According to HSE, tetragonal HgIn₂SiTe₄ (I4̄2m) has a calculated least direct gap of 0.18 eV.
According to HSE, trigonal Cs₂I₃Tl (P3̄m1) has a calculated least direct gap of 4.12 eV.
At the HSE level, TlIF4 (I4/mcm) shows a calculated least direct gap of 4.55 eV, a density of 5.08 g/cm³ and an energy above competing phases of 17 meV/atom.
At the HSE level, InAlAs2 (R3m) shows a calculated least direct gap of 1.39 eV.
At the HSE level, rhombohedral AcCrS₃ (R3̄c) shows a calculated least direct gap of 1.53 eV.
According to HSE, rhombohedral BaO₃Po (R3̄c) has a calculated least direct gap of 0.19 eV.
At the HSE level, cubic Na₂S₃SbTl (P2₁3) shows a calculated least direct gap of 2.49 eV and a calculated band gap with spin-orbit coupling of 2.06 eV.
According to HSE06+D3, tetragonal Br₅CsPb₂ has a calculated least direct gap of 4.09 eV, a density of 6.02 g/cm³ and an energy above competing phases of -12 meV/atom.
According to r2SCAN+rVV10, tetragonal AlF₆LiNa₂ (I4₁/acd) has a calculated least direct gap of 7.80 eV.
At the vdW-DF-cx level, tetragonal BaCaS₄Sn (I4̄) shows a calculated least direct gap of 2.50 eV.
At the HSE level, TlSe-type InKS₂ shows a calculated least direct gap of 3.30 eV.
According to HSE, orthorhombic I₂NaO₄Sb₃ (Amm2) has a calculated least direct gap of 2.68 eV.
At the GGA-PBEsol level, monoclinic Ag₂CaS₅Y₂ (Cm) shows a calculated least direct gap of 2.00 eV.
At the HSE level, orthorhombic Br₂OTi (Imm2) shows a calculated least direct gap of 2.76 eV.
At the HSE level, Na2CuP (Cmcm) shows a calculated least direct gap of 1.49 eV.
At the HSE06+D3 level, α-HfIN shows a calculated least direct gap of 2.62 eV, a density of 7.73 g/cm³ and an energy above competing phases of -104 meV/atom.
According to HSE, monoclinic CdO₆Sn₂Sr (C2/m) has a calculated least direct gap of 3.71 eV, a density of 5.58 g/cm³ and an energy above competing phases of 69 meV/atom.
In the lab, OSn (P4/nmm) shows a smallest direct gap of 2.5 eV. At the HSE level, orthorhombic OSn (Cmcm) shows a calculated least direct gap of 2.35 eV.
According to HSE, orthorhombic As₂O (Pmn2₁) has a calculated least direct gap of 1.64 eV.
According to HSE, cubic F₆IrK₂Na (Fm3̄m) has a calculated least direct gap of 4.68 eV.
At the HSE level, trigonal IrTe₃ (P3̄1m) shows a calculated least direct gap of 0.53 eV.
Experiment gives CuLaOS (P4/nmm) a band gap of 3.1 eV (298 K). According to r2SCAN+rVV10, tetragonal CuLaOS (P4/nmm) has a calculated least direct gap of 1.91 eV.
At the r²SCAN level, trigonal H₆IrNaPb (P3m1) shows a calculated least direct gap of 2.74 eV.
According to r2SCAN+U, monoclinic CoO₆Pb₂Ta (C2/m) has a calculated least direct gap of 1.18 eV.